Calculated properties

ZrRuC [P-62m, hexagonal], +2.4% biaxial strain in the (11-20) plane, other dimensions held; r²SCAN; density of states within about 0.2 eV of the Fermi energy 0.461 states/eV per atom
AgNbN2 [R-3m, rhombohedral]; GGA-PBEsol (remark: doubtful: it includes the strain energy of another functional's geometry); formation energy -0.27 eV atom⁻¹
vacancy-ordered double perovskite K2PtBr6 [Fm-3m, cubic]; TPSS; calculated Eg 1.37 eV
HfZr3O8 [P2, monoclinic]; r²SCAN (remark: doubtful: it includes the strain energy of another functional's geometry); formation energy -3.79 eV atom⁻¹